Simulation summary

formula & system & functional & remark & binding energy offset of the zinc 2p3/2 photoemission peak from the substrate's own peak [eV] \\
\hline
hydroxylated wz-ZnO(0001) (5.6 μ-OH nm⁻²) & surface Zn atom (bonded to 5 O, and to Cl of the adsorbate; 0.9 Å below the adsorbate-free surface's top heavy atom) beside intact adsorbed AlCl3, surface coverage 0.92 nm⁻² & HSE06 ΔSCF on r2SCAN+rVV10 geometries & its lab check passed, but had no case like this; the slab has an unscreened polarization field; partly dissociated, with a bond stretched by over 18%; the slab's own field lowers the top's lines by roughly 0.2 eV against the substrate's; at best metastable, as a reacted form is lower; a bond of the surface opens & 0.11 \\